Computed values

EuHgGeSe4 in Ama2 / r2SCAN+rVV10 / n(Eu 5d) per atom summed over filled states: 1.3 / n(Eu 4f) per atom summed over filled states: 6.9 / barycentre of the filled part of the Eu 4f band referenced to the valence band edge Ev: -0.07 eV / n(Hg 5d) per atom summed over filled states: 9.9 / barycentre of the filled part of the Hg 5d band referenced to the valence band edge Ev: -7.67 eV / n(Ge 4s) per atom summed over filled states: 1.3
C14H14N2O6Sn in No. 15 / r2SCAN+rVV10 / n(N 2p) per atom summed over filled states: 3.5 / barycentre of the filled part of the N 2p band referenced to the valence band edge Ev: -4.18 eV / n(H 1s) per atom summed over filled states: 0.7 / barycentre of the filled part of the H 1s band referenced to the valence band edge Ev: -6.03 eV / n(Sn 5s) per atom summed over filled states: 1.0 / barycentre of the filled part of the Sn 5s band referenced to the valence band edge Ev: -6.38 eV
ScGa5Al in No. 123 / r2SCAN meta-GGA / n(Sc 3d) per atom summed over filled states: 2.0 / centroid of the occupied Sc 3d PDOS (EF = 0): -2.60 eV / n(Ga 4s) per atom summed over filled states: 1.2 / centroid of the occupied Ga 4s PDOS (EF = 0): -6.16 eV / n(Ga 4p) per atom summed over filled states: 2.0 / centroid of the occupied Ga 4p PDOS (EF = 0): -3.95 eV
Ba3Pt4Ge4 in Immm / r2SCAN meta-GGA / n(Ba 5p) per atom summed over filled states: 6.0 / centroid of the occupied Ba 5p PDOS (EF = 0): -13.41 eV / n(Pt 5d) per atom summed over filled states: 9.2 / centroid of the occupied Pt 5d PDOS (EF = 0): -3.30 eV / n(Ge 4s) per atom summed over filled states: 1.6 / centroid of the occupied Ge 4s PDOS (EF = 0): -8.71 eV
InAlCr2O6 in R3 / r2SCAN+U / n(Cr 3d) per atom summed over filled states: 4.1 / barycentre of the filled part of the Cr 3d band referenced to the valence band edge Ev: -2.14 eV / n(O 2p) per atom summed over filled states: 5.0 / barycentre of the filled part of the O 2p band referenced to the valence band edge Ev: -3.39 eV
Tl6PuO12 in No. 148 / r2SCAN meta-GGA / n(Tl 6s) per atom summed over filled states: 0.8 / centroid of the occupied Tl 6s PDOS (EF = 0): -6.58 eV / n(Tl 6p) per atom summed over filled states: 0.7 / centroid of the occupied Tl 6p PDOS (EF = 0): -4.47 eV / n(Pu 6d) per atom summed over filled states: 1.7 / centroid of the occupied Pu 6d PDOS (EF = 0): -5.04 eV
LaSi2P6 in No. 36 / r2SCAN meta-GGA / n(La 5d) per atom summed over filled states: 1.9 / barycentre of the filled part of the La 5d band referenced to the valence band edge Ev: -2.79 eV / n(La 4f) per atom summed over filled states: 0.2 / barycentre of the filled part of the La 4f band referenced to the valence band edge Ev: -1.61 eV / n(Si 3p) per atom summed over filled states: 2.4 / n(P 3p) per atom summed over filled states: 3.6
Ti4C2SeS in P-6m2 / r2SCAN meta-GGA / n(S 3p) per atom summed over filled states: 4.7 / centroid of the occupied S 3p PDOS (EF = 0): -5.09 eV
BaAuI6 in No. 2 / r2SCAN+rVV10 / n(Ba 5p) per atom summed over filled states: 6.0 / centroid of the occupied Ba 5p PDOS (EF = 0): -13.42 eV / n(Au 5d) per atom summed over filled states: 9.3 / centroid of the occupied Au 5d PDOS (EF = 0): -4.94 eV / n(I 5p) per atom summed over filled states: 5.3 / centroid of the occupied I 5p PDOS (EF = 0): -2.37 eV
Nb2WSe2S4 in No. 8 / r2SCAN+rVV10 / n(Nb 4d) per atom summed over filled states: 4.0 / n(W 5d) per atom summed over filled states: 5.0 / centroid of the occupied W 5d PDOS (EF = 0): -2.86 eV / n(Se 4p) per atom summed over filled states: 4.2 / centroid of the occupied Se 4p PDOS (EF = 0): -3.40 eV / n(S 3p) per atom summed over filled states: 4.4
AgCu2AsS4 in I-42m / r2SCAN meta-GGA / n(As 4p) per atom summed over filled states: 2.7 / n(S 3p) per atom summed over filled states: 4.7 / barycentre of the filled part of the S 3p band referenced to the valence band edge Ev: -4.18 eV
InTi3S6 in No. 164 / r2SCAN+rVV10 / n(In 5s) per atom summed over filled states: 1.5 / centroid of the occupied In 5s PDOS (EF = 0): -4.14 eV / n(In 5p) per atom summed over filled states: 1.3 / n(Ti 3d) per atom summed over filled states: 2.7 / n(S 3p) per atom summed over filled states: 4.6 / centroid of the occupied S 3p PDOS (EF = 0): -3.52 eV
Li2SiAs2 in Ibam / r2SCAN meta-GGA / n(Si 3p) per atom summed over filled states: 2.5 / n(As 4s) per atom summed over filled states: 1.6 / barycentre of the filled part of the As 4s band referenced to the valence band edge Ev: -9.98 eV / n(As 4p) per atom summed over filled states: 4.1 / barycentre of the filled part of the As 4p band referenced to the valence band edge Ev: -2.09 eV
Sr2Pd4PtSn3 in No. 115 / r2SCAN meta-GGA / n(Pd 4d) per atom summed over filled states: 9.4 / centroid of the occupied Pd 4d PDOS (EF = 0): -3.18 eV / n(Pt 5d) per atom summed over filled states: 9.2 / centroid of the occupied Pt 5d PDOS (EF = 0): -2.47 eV / n(Sn 5s) per atom summed over filled states: 1.5 / centroid of the occupied Sn 5s PDOS (EF = 0): -7.61 eV
Ba6SrMg5 in No. 71 / r2SCAN meta-GGA / n(Ba 5p) per atom summed over filled states: 6.0 / centroid of the occupied Ba 5p PDOS (EF = 0): -14.36 eV
Hf2N2S in P-3m1 / r2SCAN meta-GGA / n(Hf 5d) per atom summed over filled states: 2.0 / barycentre of the filled part of the Hf 5d band referenced to the valence band edge Ev: -3.93 eV / n(N 2p) per atom summed over filled states: 4.1 / barycentre of the filled part of the N 2p band referenced to the valence band edge Ev: -3.37 eV / n(S 3p) per atom summed over filled states: 4.8 / barycentre of the filled part of the S 3p band referenced to the valence band edge Ev: -3.16 eV
MnPtSbO6 in No. 7 / r2SCAN+U / n(Mn 3d) per atom summed over filled states: 4.9 / barycentre of the filled part of the Mn 3d band referenced to the valence band edge Ev: -4.16 eV / n(Pt 5d) per atom summed over filled states: 7.6 / barycentre of the filled part of the Pt 5d band referenced to the valence band edge Ev: -4.21 eV / n(Sb 5s) per atom summed over filled states: 0.7 / barycentre of the filled part of the Sb 5s band referenced to the valence band edge Ev: -9.42 eV
HfPd6Te in No. 123 / r2SCAN meta-GGA / n(Hf 5d) per atom summed over filled states: 2.7 / centroid of the occupied Hf 5d PDOS (EF = 0): -3.34 eV / n(Pd 4d) per atom summed over filled states: 9.3 / centroid of the occupied Pd 4d PDOS (EF = 0): -2.97 eV / n(Te 5s) per atom summed over filled states: 1.8 / centroid of the occupied Te 5s PDOS (EF = 0): -12.28 eV
CaScAlSiO6 in No. 14 / r2SCAN meta-GGA / n(O 2p) per atom summed over filled states: 5.2 / barycentre of the filled part of the O 2p band referenced to the valence band edge Ev: -2.10 eV
CuInS2 in No. 33 / r2SCAN meta-GGA / n(Cu 3d) per atom summed over filled states: 9.8 / barycentre of the filled part of the Cu 3d band referenced to the valence band edge Ev: -1.71 eV / n(In 5s) per atom summed over filled states: 1.0 / barycentre of the filled part of the In 5s band referenced to the valence band edge Ev: -7.21 eV / n(In 5p) per atom summed over filled states: 1.5 / n(S 3p) per atom summed over filled states: 4.8
Au6Zn5Ga in No. 65 / r2SCAN meta-GGA / n(Ga 4p) per atom summed over filled states: 2.9 / centroid of the occupied Ga 4p PDOS (EF = 0): -4.42 eV
Sr2Cu2SbAs in No. 187 / r2SCAN meta-GGA / n(As 4s) per atom summed over filled states: 1.7 / centroid of the occupied As 4s PDOS (EF = 0): -11.47 eV / n(As 4p) per atom summed over filled states: 4.7 / centroid of the occupied As 4p PDOS (EF = 0): -3.31 eV
HfMnFe in No. 74 / r2SCAN meta-GGA / n(Hf 5d) per atom summed over filled states: 3.2 / centroid of the occupied Hf 5d PDOS (EF = 0): -1.99 eV / n(Mn 3d) per atom summed over filled states: 5.8 / centroid of the occupied Mn 3d PDOS (EF = 0): -1.80 eV / n(Fe 3d) per atom summed over filled states: 6.8 / centroid of the occupied Fe 3d PDOS (EF = 0): -1.93 eV
KTlPaCl6 in No. 163 / r2SCAN+rVV10 / n(K 3p) per atom summed over filled states: 6.0 / barycentre of the filled part of the K 3p band referenced to the valence band edge Ev: -13.99 eV / n(Tl 6s) per atom summed over filled states: 2.0 / barycentre of the filled part of the Tl 6s band referenced to the valence band edge Ev: -5.07 eV / n(Tl 6p) per atom summed over filled states: 0.6 / n(Pa 6d) per atom summed over filled states: 2.1
LiCaGe2 in No. 62 / r2SCAN meta-GGA / n(Ge 4s) per atom summed over filled states: 1.5 / centroid of the occupied Ge 4s PDOS (EF = 0): -8.40 eV / n(Ge 4p) per atom summed over filled states: 3.4 / centroid of the occupied Ge 4p PDOS (EF = 0): -2.46 eV
Nb2IrSi2 in P4/mbm / r2SCAN meta-GGA / n(Nb 4d) per atom summed over filled states: 4.4 / centroid of the occupied Nb 4d PDOS (EF = 0): -2.84 eV / n(Ir 5d) per atom summed over filled states: 8.0 / centroid of the occupied Ir 5d PDOS (EF = 0): -3.97 eV / n(Si 3p) per atom summed over filled states: 2.8 / centroid of the occupied Si 3p PDOS (EF = 0): -4.75 eV
AuSn6Se3S2 in No. 12 / r2SCAN+rVV10 / n(Au 5d) per atom summed over filled states: 9.6 / centroid of the occupied Au 5d PDOS (EF = 0): -5.37 eV / n(Sn 5s) per atom summed over filled states: 1.8 / centroid of the occupied Sn 5s PDOS (EF = 0): -6.58 eV / n(Sn 5p) per atom summed over filled states: 1.9 / n(Se 4p) per atom summed over filled states: 4.4
CaRhGa in No. 129 / r2SCAN meta-GGA / n(Rh 4d) per atom summed over filled states: 8.5 / centroid of the occupied Rh 4d PDOS (EF = 0): -2.53 eV / n(Ga 4s) per atom summed over filled states: 1.4 / centroid of the occupied Ga 4s PDOS (EF = 0): -6.52 eV / n(Ga 4p) per atom summed over filled states: 2.5 / centroid of the occupied Ga 4p PDOS (EF = 0): -2.45 eV
C8H24Cl4N2Pb in No. 36 / r2SCAN+rVV10 / n(Pb 6p) per atom summed over filled states: 1.0 / barycentre of the filled part of the Pb 6p band referenced to the valence band edge Ev: -2.87 eV / n(C 2p) per atom summed over filled states: 3.1 / barycentre of the filled part of the C 2p band referenced to the valence band edge Ev: -4.59 eV / n(Cl 3p) per atom summed over filled states: 5.6 / barycentre of the filled part of the Cl 3p band referenced to the valence band edge Ev: -1.90 eV
PdPt3Ge4 in No. 6 / r2SCAN meta-GGA / n(Ge 4p) per atom summed over filled states: 2.7 / centroid of the occupied Ge 4p PDOS (EF = 0): -4.54 eV
LaFe4Ga8 in No. 139 / r2SCAN meta-GGA / n(La 5d) per atom summed over filled states: 2.5 / centroid of the occupied La 5d PDOS (EF = 0): -2.80 eV / n(La 4f) per atom summed over filled states: 0.2 / centroid of the occupied La 4f PDOS (EF = 0): -1.59 eV / n(Fe 3d) per atom summed over filled states: 6.8 / centroid of the occupied Fe 3d PDOS (EF = 0): -2.35 eV
Ba2InO3Br in No. 129 / r2SCAN meta-GGA / n(Ba 5p) per atom summed over filled states: 5.9 / barycentre of the filled part of the Ba 5p band referenced to the valence band edge Ev: -10.92 eV / n(In 5s) per atom summed over filled states: 0.6 / barycentre of the filled part of the In 5s band referenced to the valence band edge Ev: -4.83 eV / n(In 5p) per atom summed over filled states: 0.8 / barycentre of the filled part of the In 5p band referenced to the valence band edge Ev: -2.70 eV